Calculated properties

hexagonal Co<sub>2</sub>Li<sub>3</sub>H<sub>9</sub> (space group P6<sub>3</sub>/mmc) | r²SCAN | electron effective mass m*: 1.50 m0
orthorhombic NbGd<sub>3</sub>O<sub>7</sub> (space group Pnma) | r²SCAN | electron effective mass m*: 2.30 m0
trigonal IrAgSrF<sub>6</sub> (space group P-31c) | r²SCAN | electron effective mass m*: 0.61 m0
orthorhombic CaMn<sub>2</sub>O<sub>10</sub>P<sub>2</sub> (space group Fddd) | r2SCAN+U | electron effective mass m*: 1.40 m0